Calculated properties

Calculations on the V_In (q = 0) defect in La2InN [Cmcm] (μ_In at the In-rich limit) with r2SCAN meta-GGA yield a formation energy of 1.8 eV.
With r2SCAN meta-GGA, we obtain for the V_Nb (q = 0) defect in MgNbPt2 [P4/mmm] (μ_Nb at the Nb-rich limit) a formation energy of 2.5 eV.
Calculations on the V_Se (q = 0) defect in Mg2CdSe3 [Cc] (μ_Se at the Se-rich limit) with r2SCAN meta-GGA yield a formation energy of 3.5 eV.
Calculations on the V_Zn (q = 0) defect in ThPt2Zn4 [P42/mnm] (μ_Zn at the Zn-rich limit) with r2SCAN meta-GGA yield a formation energy of 1.2 eV.